Crystal	Symmetry	System	Functional	Computed band gap [eV]
NaCrSe2	#166	+0.75% [1-100] uniaxial strain	LDA	0.60